crystal & case & method & remark & result \\
\hline
a-SiO$_{2}$ with an OH site density of 4.1 sites/nm² & reaction [C4H9O3P]H* + HfCl4 → [C4H9O3P]HfCl3* + HCl at a full inhibitor layer of butylphosphonic acid (bound by BuPO3H2 + OH* → PC4H10O3* + H2O; 3.4 per nm²), less one molecule per cell,, 1.45 nm² cell & rev-vdW-DF2//r2SCAN+rVV10 & not checked against measurements; one patch of a glass that a learned potential made; the separated products may be too high; the slab has a lower form & reaction energy including product desorption, relative to the separated reactants -0.90 eV \\
gas-phase dissociation ZnEt(OMe)⁺ → Zn(OMe)⁺ + C2H5 & - & ωB97M-V//ωB97X-D3(BJ) & not checked against measurements & 0 K dissociation energy 2.41 eV \\